Computed values

The (010) surface of ScWN3 in P21/m (6.9 Å film) was studied in MACE-MPA-0 (machine-learned potential), where its surface energy σ equals 1.11 J/m².
Within LDA, the (101) surface of Ag$_{2}$Ca$_{3}$Zn in P4/mmm, tetragonal (thickness t = 10.3 Å) (remark: doubtful: it includes the strain energy of another functional's geometry) is found to have a surface energy σ of 1.17 J/m².